Computed values

Formula; Space group; Method; Result
palladium telluride (Pd2Te); P6_3/mmc; r2SCAN; "density 9.651 g/cm³; mean distance to the nearest neighbour 2.696 Å; lattice constant a 3.954 Å; lattice constant c 8.654 Å; mean distance from the Pd site to its 7 nearest neighbours 2.726 Å"
titanium bismuth oxide (Ti6Bi2O); C2/m; r2SCAN; "density 7.671 g/cm³; mean distance to the nearest neighbour 2.435 Å; lattice constant a 11.09 Å; lattice constant b 3.467 Å; lattice constant c 8.118 Å; β of the conventional cell 90.48 °"
ScTa2Ga4 intermetallic; I4/mmm; r2SCAN; "density 9.514 g/cm³; mean distance to the nearest neighbour 2.684 Å; lattice constant a 6.599 Å; lattice constant c 5.496 Å; mean distance from the Ta site to its 10 nearest neighbours 2.750 Å"
scandium zirconium arsenide (Sc2ZrAs3); I4/mmm; r2SCAN; "density 5.498 g/cm³; mean distance to the nearest neighbour 2.727 Å; lattice constant a 3.868 Å; lattice constant c 16.39 Å; mean distance from the Zr site to its 6 nearest neighbours 2.733 Å"
copper zinc oxide (Cu2ZnO4); I4_1/amd; r2SCAN; "density 5.574 g/cm³; mean distance to the nearest neighbour 1.855 Å; lattice constant a 5.426 Å; lattice constant c 10.38 Å; shortest distance from Cu to another atom 1.837 Å"
PtCuGaAl intermetallic; F-43m; r2SCAN; "density 10.66 g/cm³; mean distance to the nearest neighbour 2.620 Å; lattice constant a 6.050 Å; mean distance from the Pt site to its 8 nearest neighbours 2.620 Å"
Sn3Cu6In2Sr4Ge5; Fmm2; r2SCAN; "density 6.612 g/cm³; mean distance to the nearest neighbour 2.709 Å; lattice constant a 8.634 Å; lattice constant b 8.718 Å; lattice constant c 22.43 Å; mean distance from the Cu site to its first shell of neighbours 2.670 Å"
ZnHgMg2SeTe3; Pm; HSE06; "density 5.190 g/cm³; mean distance to the nearest neighbour 2.640 Å"
RhPd3 intermetallic; Pmmn; PBEsol; "density 12.15 g/cm³; lattice constant a 4.493 Å; lattice constant b 5.435 Å; mean distance from the Pd site to its 12 nearest neighbours 2.733 Å"
FeNaClBr3; P1; PBEsol; "density 2.875 g/cm³; mean distance to the nearest neighbour 2.343 Å; lattice constant a 6.394 Å; lattice constant b 6.425 Å; lattice constant c 6.480 Å; mean distance from the Na site to its 4 nearest neighbours 2.844 Å"
yttrium cobalt phosphide (YCo2P2); P4/nmm; r2SCAN; "density 6.497 g/cm³; mean distance to the nearest neighbour 2.385 Å; lattice constant a 3.912 Å; lattice constant c 8.975 Å; mean distance from the Co site to its first shell of neighbours 2.250 Å"
W2IrPtNi2 intermetallic; P4mm; r2SCAN; "density 17.64 g/cm³; mean distance to the nearest neighbour 2.632 Å; lattice constant a 2.715 Å; lattice constant c 11.14 Å; mean distance from the Ir site to its 12 nearest neighbours 2.742 Å"